Simulation summary

1. monoclinic MgV2O6 [C2/m], -0.8% biaxial strain in the (001) plane: DD-r²SCANH (remark: doubtful: this method may have relaxed the cell to another structure than the given one) calculated Eg (direct) 5.453 eV